First-principles data

trigonal In3SeF7 (P3m1)
functional: PET-MAD-S 1.6+D3(BJ) (machine-learned potential)
energy of formation: -2.38 eV per atom

rhombohedral LaY4Se5 (R-3m)
functional: r2SCAN
energy of formation: -2.08 eV per atom

orthorhombic UTcC2 (Pnma)
functional: HSE06
remark: doubtful: it includes the strain energy of another functional's geometry
energy of formation: -0.30 eV per atom

monoclinic V2RuIrRh8 (C2/m)
functional: r2SCAN
energy of formation: -0.28 eV per atom

triclinic Fe6AlIn3Si6 (P1)
functional: MS2
remark: doubtful: it includes the strain energy of another functional's geometry
energy of formation: -0.08 eV per atom

monoclinic Zn3SeTe2 (Cc)
functional: PBEsol
energy of formation: -0.48 eV per atom

rhombohedral Y2Pd6Si (R-3m)
functional: PET-MAD-S 1.6 (machine-learned potential)
energy of formation: -0.94 eV per atom

rhombohedral Sc4Ti2Zn7 (R3m)
functional: HSE06
remark: doubtful: it includes the strain energy of another functional's geometry
energy of formation: -0.20 eV per atom

tetragonal Co4ZnAl5 (P4/mmm)
functional: MACE-MPA-0 (machine-learned potential)
energy of formation: -0.47 eV per atom

Ti5Pt4Pd (P4/mmm)
functional: OFR2
remark: doubtful: it includes the strain energy of another functional's geometry
energy of formation: -0.85 eV per atom

orthorhombic Sc6TeSe (Amm2)
functional: SevenNet-l3i5 (machine-learned potential)
energy of formation: -0.72 eV per atom

rhombohedral TaW6 (R-3)
functional: r2SCAN
energy of formation: -0.05 eV per atom